Computed values

## τ-B6Co23, neutral interstitial carbon, 29-atom cell
PBE results
largest shift of a host atom: 0.433 Å

## ferroelectric LiTaO3 in R3c, neutral Li interstitial, 40-atom cell
PBE results
largest shift of a host atom: 0.487 Å

## N2ScY in P3m1, trigonal, neutral interstitial nitrogen, 36-atom cell
PBEsol results
largest shift of a host atom: 0.584 Å

## Au2P2Pb in Cmcm, orthorhombic, neutral phosphorus on the gold site (3-fold site), 30-atom cell
PBEsol results
largest shift of a host atom: 0.116 Å

## WVS4 in P-6m2, neutral V interstitial, 24-atom cell
r²SCAN+D3(BJ) results
remark: doubtful: the cells may differ in a second way, such as a distortion that only some of them made, so their differences needn't come from the stated change
largest shift of a host atom: 0.984 Å

## In2GeSiO7 in Cm, neutral O interstitial, 33-atom cell
PBEsol results
largest shift of a host atom: 0.638 Å

## bcc Fe in Im-3m, neutral N interstitial, 32-atom cell
PBE results
largest shift of a host atom: 0.333 Å

## Sr2CrVO6 in Fm-3m, neutral B interstitial, 40-atom cell
PBE results
largest shift of a host atom: 0.746 Å

## hexagonal close-packed Zr, neutral interstitial carbon, 36-atom cell
PBEsol results
largest shift of a host atom: 0.029 Å

## RuC2 in Pmmn, neutral O interstitial, 24-atom cell
r²SCAN results
largest shift of a host atom: 0.202 Å

## GeBi3SbTe7 in P3m1, neutral O interstitial, 36-atom cell
rVV10 results
largest shift of a host atom: 0.450 Å

## Cu2O in Pn-3m, neutral O interstitial, 24-atom cell
PBEsol results
largest shift of a host atom: 0.401 Å

## MoN in P63/mmc, neutral O interstitial, 32-atom cell
PBEsol results
largest shift of a host atom: 0.327 Å

## zinc-blende SZn, neutral interstitial zinc, 32-atom cell
PBE results
largest shift of a host atom: 0.224 Å

## Ge3Si3N8 in C2, neutral Cu interstitial, 28-atom cell
PBEsol results
largest shift of a host atom: 0.597 Å

## CsHg2 in Fd-3m, cubic, neutral interstitial mercury, 24-atom cell
PBE results
largest shift of a host atom: 0.920 Å

## w-BN, neutral interstitial hydrogen, 36-atom cell
PBEsol results
largest shift of a host atom: 0.400 Å

## lonsdaleite Si, neutral interstitial lithium, 36-atom cell
PBEsol results
largest shift of a host atom: 0.074 Å

## MgZn2O3 in P3m1, neutral O interstitial, 36-atom cell
PBEsol results
largest shift of a host atom: 0.757 Å

## hcp Y, neutral interstitial yttrium, 36-atom cell
r²SCAN results
largest shift of a host atom: 0.408 Å

## Cr2FeS4 in Fd-3m, cubic, neutral interstitial sulfur, 28-atom cell
PBEsol results
largest shift of a host atom: 1.380 Å

## SnGe3Si2N8 in Pm, neutral N interstitial, 28-atom cell
r²SCAN results
largest shift of a host atom: 0.503 Å

## LiYS2 in R-3m, neutral Y interstitial, 28-atom cell
PBEsol results
largest shift of a host atom: 3.382 Å

## GaHf2 in I4/mcm, tetragonal, neutral interstitial gallium, 24-atom cell
PBE results
largest shift of a host atom: 0.595 Å